First-principles data

compound, space group, theory, total magnetic moment per atom [μ_B/atom]
K3SbSe4, R3c, HSEsol, 0.00
BiAl(BO₃)₂, C2, r2SCAN, 0.00
Fe₆SiB₂, Immm, r2SCAN, 1.51
Ra₂Mn(OH)₆, P2₁/c, r2SCAN+U, 0.00